| Formula | Method | Remark | Thermodynamic threshold energy at 0 K [eV] |
|---|---|---|---|
| the gas-phase dissociative ionization e⁻ + ScFCl2 → ScFCl⁺ + Cl + 2 e⁻ | B2GP-PLYP-D3(BJ)//ωB97X-D3(BJ) | not checked against measurements | 12.33 |